Calculated properties

CaLu2Te4 in P2/m
functional: r2SCAN+rVV10
bulk modulus B: 38 GPa

Ra5Sb2O2 in P4/mmm
functional: r2SCAN+rVV10
bulk modulus B: 38 GPa

Sc7Ni2Te2 in Imm2
functional: r2SCAN
bulk modulus B: 77 GPa

Ba4SnS5 in R-3m
functional: r2SCAN+rVV10
bulk modulus B: 49 GPa

Hf3CuGa3 in C2/m
functional: r2SCAN
bulk modulus B: 137 GPa

MoRu7 in P-6m2
functional: r2SCAN
bulk modulus B: 329 GPa

BaPtH6 in R-3m
functional: r2SCAN
bulk modulus B: 35 GPa

PtVO4 in Cmmm
functional: r2SCAN+U+rVV10
bulk modulus B: 271 GPa

Ti4Zn2O in Fd-3m
functional: r2SCAN
bulk modulus B: 151 GPa

LaMgGa in P-62m
functional: r2SCAN+rVV10
bulk modulus B: 54 GPa

Rb2Ba(CO3)2 in R-3m
functional: r2SCAN
bulk modulus B: 41 GPa

YAg4Al2 in I4/mmm
functional: r2SCAN
bulk modulus B: 102 GPa

Ba2BiIrO6 in R-3
functional: r2SCAN
bulk modulus B: 137 GPa

LaPt6Ga4 in P-6m2
functional: r2SCAN
bulk modulus B: 175 GPa

Mg6SiO8 in Fm-3m
functional: r2SCAN
bulk modulus B: 159 GPa

CrB-type VB
functional: r2SCAN
bulk modulus B: 288 GPa